Computed values

Crystal  Space group  System  Functional  Remark  Result
gas-phase reaction CH3CH(CH3)CHC(CH3)CH3 → CH3C(CH3)CHC(CH3)CH3 + H  -  -  rev-vdW-DF2//PBE0-D3(BJ)  not checked against measurements  reaction enthalpy at 298 K 340.9 kJ mol⁻¹
initially bare NiSi(010), in the setting Pnma, whose b is the shortest axis, after adsorbing 0.9 Br per nm²  -  1.13 nm² cell  r2SCAN+rVV10  the starting surface has a lower form  N_broken (back bonds, per cell) 0.0
NiAl  #221  [1-10] step on the (110) surface, single-height step on vicinal (4 4 -1) with 11.4 Å wide terraces, no reconstruction, PBEsol lowest-energy edge at midpoint chemical potentials, minimum coordination number 7 at Al, 0.5 extra Al atoms per repeat unit with respect to the bulk and terraces, at the Ni site with coordination number 9 within 2.98 Å  GGA-PBEsol  -  displacement Δz from the ideal bulk site along the outward normal of the vicinal surface -0.17 Å; average bond length change relative to bulk -1.9 %; centroid of the occupied d-projected DOS with respect to E_F -2.01 eV
low-density amorphous InGaZnO₄ (5.53 g/cm³)  -  In atom (with a share of the trapped electrons; neighbours O at 2.18, 2.18, 2.22, 2.28 and 2.46 Å; nearest metal Zn at 2.89 Å; 3.85 Å from the defect) at interstitial H (charge -1; as a hydroxyl; nearest metals Ga at 2.3 Å, Zn at 2.4 Å, Zn at 2.7 Å, Ga at 2.8 Å and In at 2.9 Å)  LAK ΔSCF on r2SCAN geometries  not checked against measurements; a learned potential made the glass; metals trap two of the electrons, and in HSE06 such forms are almost never as stable as charge +1; without the cell's charged background, about 0.2 eV higher per unit of positive charge  In 3d BE shift vs. mean In BE of the defect-free film -0.18 eV
H-covered 4H-SiC(000-1) with bilayer steps  -  reaction CH4(g) + H* → CH3* + H2(g) (exchange with a surface group; the two bonds swap partners) at a surface Si atom at a step's edge, 2.62 nm² cell  HSE06-D3(BJ)//r2SCAN+rVV10  not checked against measurements  energy of adsorption before reaction, with negative values for bound states -0.19 eV; reaction energy with both reactants and products at infinite separation 0.37 eV; pre-desorption reaction energy, from separated reactants to adsorbed products 0.31 eV; ΔE_des of the gaseous product 0.07 eV
amorphous multicomponent oxide with In, Ga and Zn cations in a mole ratio of 2:1:1  -  O atom (neighbours Ga at 1.92 Å (which has 6 O), In at 2.01 Å (5 O), In at 2.06 Å (4 O); 3.33 Å from the defect) at an O vacancy holding one H (charge -1; as H on metal; the missing O was bonded to 3 In and 1 Zn; nearest metals Zn at 1.9 Å, In at 2.2 Å, In at 2.2 Å, In at 2.8 Å and Zn at 3.5 Å)  r2SCAN ΔSCF  not checked against measurements; a learned potential made the glass; it may ionize in a larger cell; metals trap two of the electrons, and in HSE06 such forms are almost never as stable as charge +1; without the cell's charged background, about 0.2 eV higher per unit of positive charge  O 1s BE shift vs. mean O BE of the defect-free film -0.10 eV
Hf₂Ni₃Si₄  #64  r2SCAN-relaxed structure, a < c < b  r2SCAN + Boltzmann transport with a constant mean free path  not checked against measurements  transverse orbital magnetoresistance ratio averaged over three axes for field times mean free path of 100 T nm 1.9 %; transverse orbital magnetoresistance ratio averaged over three axes for field times mean free path of 1000 T nm 48 %; relative resistivity change from orbital motion in a longitudinal magnetic field, averaged over three axes at Bℓ = 100 T nm 0.74 %; relative resistivity change from orbital motion in a longitudinal magnetic field, averaged over three axes at Bℓ = 1000 T nm 15 %
the reactant complex of the gas-phase abstraction Rh(cod)Cp + H → Rh(cyclo[CH2CH2CHCHCH2CHCHCH])Cp + H2  -  doublet; cod: 1,5-cyclooctadiene  PW6B95-D3(BJ)//ωB97X-D3(BJ)  not checked against measurements  enthalpy at 298 K with respect to the infinitely separated reactants -0.9 kJ mol⁻¹
gas-phase reaction ZnCl → Zn + Cl  -  -  a collision-limit estimate on CCSD(T)//PBE0-D3(BJ)  not checked against measurements  common logarithm of an upper bound on the high-pressure-limit rate constant in s⁻¹ at 200 °C -8.0; common logarithm of an upper bound on the high-pressure-limit rate constant in s⁻¹ at 300 °C -4.2; common logarithm of an upper bound on the high-pressure-limit rate constant in s⁻¹ at 400 °C -1.5
beta-Si₃N₄  #176  (Si_N–Oᵢ) defect complex, defect charge 0, S = 1/2, N position (3 × Si, d_avg = 1.74 Å), ~C1 point symmetry  HSE  this charge is never the stable one  spin population summed over all N atoms 0.23 electrons; spin population summed over all O atoms 0.04 electrons; spin population summed over all Si atoms 0.72 electrons
BAs  #216  (111) intrinsic stacking fault, ε_∥ = +2% (biaxial, in-plane, tension positive), repeat distance 47 Å  r²SCAN  not checked against measurements; a shift away from the gap comes only from the repetition  computed band-gap shrinkage -0.023 eV; valence band edge shift with respect to the perfect crystal -0.015 eV; CBM shift relative to the perfect crystal 0.008 eV
Ag at the Σ11 (332)[1-10] symmetric tilt grain boundary in bcc Mo  -  substituting for Mo 1.9 Å from the boundary plane, one solute atom per 0.93 nm²  r²SCAN  this method missed its lab check  segregation energy ΔE_seg from a bulk Mo substitutional site (negative if bound) -0.72 eV
amorphous multicomponent oxide with In, Ga and Zn cations in a mole ratio of 2:1:2  -  Ga atom (bonded to 4 O; 3.73 Å from the defect) at interstitial H (charge -1; as a hydroxyl; nearest metals Ga at 2.5 Å, Ga at 2.6 Å, Zn at 2.7 Å, Zn at 2.7 Å and Zn at 3.0 Å)  r²SCAN  not checked against measurements; a learned potential made the glass; it may ionize in a larger cell; metals trap two of the electrons, and in HSE06 such forms are almost never as stable as charge +1; includes a lasting rearrangement of the glass; without the cell's charged background, about 0.2 eV higher per unit of positive charge; with the core hole its sign may differ  initial-state contribution to the Ga 1s binding energy shift from the average over Ga atoms in the defect-free film -0.06 eV; initial-state contribution to the Ga 1s binding energy shift, referenced to the same atom with no defect present 0.03 eV
hydroxylated monoclinic ZrO2(-111), with 4.5 bridging OH per nm²  -  bis(cyclopentadienyl)dihydridomolybdenum adsorbed, 1.33 nm² cell, gas at 10 Pa  transition-state theory on rev-vdW-DF2//r2SCAN+rVV10  not checked against measurements; includes a rearrangement of the surface  common logarithm of the fraction of sites occupied by the intact molecule at equilibrium at 250 °C, disregarding reactions -6.0
(2×1)-reconstructed Si₀.₅Ge₀.₅(100) with each dimer atom capped by one Cl  -  GeH4 adsorbed, 1.22 nm² supercell  transition-state theory on rev-vdW-DF2//r2SCAN+rVV10  not checked against measurements; one random arrangement of the alloy  log10(k_des/s⁻¹) for molecular desorption at 350 °C 13.1; log10(k_des/s⁻¹) for molecular desorption at 450 °C 13.1
one Fe atom on free-standing pristine monolayer GaSe  -  -  rev-vdW-DF2 on r2SCAN+rVV10 geometries  not checked against measurements  cross-layer diffusion barrier from the global-minimum site 2.40 eV
cyclo[C(CHC)CH(O)CHCHCHCH] adsorbed on Ru(10-15)  -  -  r2SCAN+rVV10//rev-vdW-DF2  the same calculation in rev-vdW-DF2 missed its lab check  formation energy (gas-phase references: CH₄, H₂O, H₂) 7.03 eV
OH-terminated amorphous Al₂O₃ (7.2 OH nm⁻²)  -  N atom (bonded to 2 H and C, and to Al of the surface) of intact adsorbed BuNH2, at a coverage of 0.90/nm²  r2SCAN+rVV10  one small patch, and a learned potential made the glass; the surface is metastable, as it has a lower form  N-H bond distance 1.02 Å; N-C bond distance 1.49 Å; bond length between adsorbate N and surface Al 2.06 Å; height z (z = 0 at the top heavy atom of the adsorbate-free surface) 0.1 Å
amorphous SiO₂ surface with an OH density of 4.1 nm⁻²  -  (cyclopentadienyl)tris(dimethylamido)hafnium adsorbed, 1.45 nm² supercell  HSE06-D3(BJ)//r2SCAN+rVV10  not checked against measurements; one patch of a glass that a learned potential made; the slab has a lower form  non-dissociative adsorption energy (negative if bound) -1.37 eV
the gas-phase reaction Si(NMe2)3(SMe) → Si(NMe2)3 + SMe  -  -  PBE0-D3(BJ)  not checked against measurements  bond dissociation enthalpy, ΔH_298 365.4 kJ mol⁻¹; reaction entropy at a temperature of 298 K and a pressure of 1 bar 188 J/(mol K)
As in place of one Co atom 4.1 Å below the Al/Co-terminated CoAl(110) surface  -  -  RPBE on rescaled rev-vdW-DF2 geometries  the same calculation in rev-vdW-DF2 missed its lab check on pure metals  formation energy of substitutional As on the Co site relative to AsH₃(g) − 3/2 H₂(g) and ferromagnetic Co(s) 2.56 eV
TiSi₂  #70  Ru_Si defect, element-rich limits at μ_i = μ_i(pure element) or where a vacancy formation energy reaches zero, other compounds neglected  r²SCAN  not checked against measurements  defect formation energy of dissolved Ru, Ti-rich chemical potentials, bulk Ru reference 0.46 eV; defect formation energy of dissolved Ru, Si-rich chemical potentials, bulk Ru reference 1.25 eV
amorphous multicomponent oxide with In, Ga and Zn cations in a mole ratio of 1:1:4  -  O atom (bonded to 2 In and 1 Zn; 3.16 Å from the defect) at interstitial H (charge -1; as H on metal; nearest metals Zn at 1.6 Å, Zn at 1.7 Å, Zn at 2.9 Å, Ga at 3.2 Å and In at 3.5 Å)  r²SCAN  such values missed their lab check; a learned potential made the glass; usually not the lowest form at this charge; includes a lasting rearrangement of the glass  ¹⁷O quadrupolar coupling constant C_Q 4.98 MHz; quadrupole asymmetry parameter η 0.28
SiO₂ on (001)-oriented Si (structure model 4)  -  Si dangling bond (backed by three Si, a centre of the Pb family) near the interface, depth 1.3 Å in Si at interface 1, E_F at the Si valence-band maximum, relative to isolated H₂ molecules  HISS  one site in one model; not checked against measurements  formation energy in charge state +1, referenced to the H-passivated site 1.29 eV; formation energy in charge state 0, referenced to the H-passivated site 1.22 eV; formation energy in charge state -1, referenced to the H-passivated site 2.56 eV
a free-standing (100) film of 6 cation layers cut from monoclinic (P21/c) HfO2  -  1×2 cell, bare  r2SCAN+rVV10  not checked against measurements  surface energy σ (mean of both faces) 2.20 J/m²; total energy relative to the bulk m-phase (P21/c) 623.0 meV per cation; magnitude of the vacuum-level step across the film 0.00 eV
an isolated pair of neutral Sb and Hf atoms  -  lowest electronic state found, classical scattering by the repulsive part of the potential, Hf striking Sb at rest, by laboratory energy  scalar-relativistic r2SCAN  not checked against measurements  nuclear stopping cross-section S_n(E) at E = 247 eV 668 eV Å²; nuclear stopping cross-section S_n(E) at E = 740 eV 1280 eV Å²; nuclear stopping cross-section S_n(E) at E = 2466 eV 2440 eV Å²; nuclear stopping cross-section S_n(E) at E = 7398 eV 4120 eV Å²
gas-phase reaction MgCpEt → MgCp + Et  -  -  ωB97M(2)//PBE0-D3(BJ)  not checked against measurements  bond dissociation enthalpy, ΔH_298 235.7 kJ mol⁻¹
single Ti atom on freestanding pristine monolayer 1H-MoS₂  -  -  r2SCAN+rVV10  not checked against measurements; assumes that the spin changes freely  cross-layer diffusion barrier starting at the landing site 2.27 eV
an isolated pair of neutral Cu and I atoms  -  lowest electronic state found, relative to the separate atoms  scalar-relativistic MP2  not checked against measurements  two-body interaction energy at 1.1 Å separation 97.31 eV; two-body interaction energy at 1.2 Å separation 60.10 eV; two-body interaction energy at 1.3 Å separation 37.09 eV; two-body interaction energy at 1.4 Å separation 22.47 eV; two-body interaction energy at 1.5 Å separation 12.99 eV; two-body interaction energy at 1.6 Å separation 6.790 eV
Al₀.₈₃Sc₀.₁₇N, layered hexagonal, buckling suppressed by constraint, Gd dopant on 12.5% of cation sites  -  fully relaxed Al₃₄Sc₈Gd₆N₄₈ supercell, one special quasi-random structure  LDA  not checked against measurements  relative energy (wurtzite phase = 0) 118.0 meV per formula unit
O vacancy close to the Si(001)/Si₄O₅N₂ interface  -  4.7 Å into the amorphous Si4O5N2 from interface 1, total charge 0, reaction: among the atoms of Si-Si + H2, a step that breaks H-H and forms Si-H and Si-H  RPBE  one path at one site in one model; may include a change elsewhere in the stack; not checked against measurements  initial-state energy relative to the isolated neutral site and gas-phase H₂ 0.41 eV; final-state energy on the reaction path, measured from the unreacted neutral site and isolated H₂ -1.79 eV
interfacial Th in coherently matched Ir(111)/Ru(0001)  -  replacing one Ir atom 1.1 Å from the interface, one solute per 0.77 nm², 1:1 commensurate surface cells, twist angle 0°, in-plane strains of 0.5% and 0.5% in Ru  r²SCAN  not checked against measurements; an idealized interface, with no sites tried inside the Ru  segregation energy ΔE_seg from a bulk Ir substitutional site (negative if bound) 0.36 eV